r²SCAN run on Cr3Ge (space group Pm-3n) finished: largest atom-resolved magnetic moment = 2.05 μ_B, magnetic polarization J = 0.00 T, absolute DOS spin polarization at EF = 0.00 %, energy gain of the FM state over the most stable alternative spin configuration = -73 meV per magnetic atom
r²SCAN+U run on CaFeO2 (space group P-421m) finished: largest atom-resolved magnetic moment = 3.35 μ_B, magnetic polarization J = 0.00 T, energy gain of the FM state over the most stable alternative spin configuration = -92 meV per magnetic atom
r²SCAN run on Ni₃Cu₅ (space group Cmmm) (remark: the magnetic order is undecided) finished: largest atom-resolved magnetic moment = 0.40 μ_B, magnetic polarization J = 0.00 T, absolute DOS spin polarization at EF = 0.00 %, energy gain of the FM state over the most stable alternative spin configuration = -3 meV per magnetic atom
r²SCAN run on Ni5Ir (space group C2/m) finished: largest atom-resolved magnetic moment = 0.92 μ_B, magnetic polarization J = 0.84 T, absolute DOS spin polarization at EF = 71 %, energy gain of the FM state over the most stable alternative spin configuration = 55 meV per magnetic atom
r²SCAN+U run on CuV(PO4)2 (space group P-1) finished: largest atom-resolved magnetic moment = 0.81 μ_B, magnetic polarization J = 0.00 T, energy gain of the FM state over the most stable alternative spin configuration = -19 meV per magnetic atom
r²SCAN+U run on SrV3O8 (space group C2/m) (remark: the magnetic order is undecided) finished: largest atom-resolved magnetic moment = 0.77 μ_B, magnetic polarization J = 0.07 T, energy gain of the FM state over the most stable alternative spin configuration = 0.0 meV per magnetic atom
r²SCAN run on CaCu5-type ThFe₅ finished: largest atom-resolved magnetic moment = 2.69 μ_B, magnetic polarization J = 1.48 T, absolute DOS spin polarization at EF = 59 %, energy gain of the FM state over the most stable alternative spin configuration = 132 meV per magnetic atom
r²SCAN run on Li₃Nb₆O₁₁ (space group P3̄m1) (remark: the magnetic order is undecided) finished: largest atom-resolved magnetic moment = 0.17 μ_B, magnetic polarization J = 0.15 T, absolute DOS spin polarization at EF = 95 %, energy gain of the FM state over the most stable alternative spin configuration = 0.0 meV per magnetic atom
r²SCAN run on MnFe5Ge3 (space group P-31m) finished: largest atom-resolved magnetic moment = 3.42 μ_B
r²SCAN+U+rVV10 run on Ca2Cu(PO4)2 (space group P-1) (remark: the magnetic order is undecided) finished: largest atom-resolved magnetic moment = 0.73 μ_B, magnetic polarization J = 0.07 T, energy gain of the FM state over the most stable alternative spin configuration = 0.0 meV per magnetic atom
r²SCAN+rVV10 run on Na₂N₂F (space group R3̄m) (remark: the magnetic order is undecided) finished: largest atom-resolved magnetic moment = 0.04 μ_B, magnetic polarization J = 0.05 T, absolute DOS spin polarization at EF = 45 %
r²SCAN run on CuZnW₂O₈ (space group P1̄) (remark: the magnetic order is undecided) finished: largest atom-resolved magnetic moment = 0.70 μ_B, magnetic polarization J = 0.09 T, energy gain of the FM state over the most stable alternative spin configuration = -1 meV per magnetic atom